Calculations on Nb7Mo2(010) surface in #71 with r2SCAN yield a work function of 3.71 eV. With r2SCAN, we obtain for the (20-1) surface of Li6In3Sn in P21/m a work function of 3.40 eV. With r2SCAN, we obtain for CdMn4Se8(100) surface in #216 a work function of 5.36 eV. With r2SCAN, we obtain for ZrTiPd(010) surface in #38 a work function of 3.87 eV. With r2SCAN, we obtain for MnIrSi(102) surface in #62 a work function of 4.44 eV. With r2SCAN, we obtain for Ca4Cu(20-1) surface in #12 a work function of 2.80 eV. Calculations on Mn8Co(301) surface in #139 with r2SCAN yield a work function of 4.43 eV. Calculations on the (10-1) surface of Zr2NiGe2 in C2/m (no spin) with r2SCAN yield a work function of 3.95 eV. Calculations on Fe6AlB2(100) surface in #71 with r2SCAN yield a work function of 3.90 eV. Calculations on FeCoB(021) surface in #69 with r2SCAN yield a work function of 4.58 eV. Calculations on Ba3MoN3(10-10) surface in #176 with r2SCAN yield a work function of 2.29 eV. Calculations on Sc5O2(100) surface in #15 with r2SCAN yield a work function of 3.01 eV. With r²SCAN+rVV10, we obtain for the (01-18) surface of Sr2N in R-3m a work function of 2.68 eV. With r2SCAN, we obtain for the (104) surface of Ta5Mn3 in P4/mmm (no spin) a work function of 4.74 eV. With r2SCAN, we obtain for Nb8Os(210) surface in #139 a work function of 3.91 eV. Calculations on CaNiIn4(010) surface in #63 (spin-restricted) with r2SCAN yield a work function of 4.08 eV.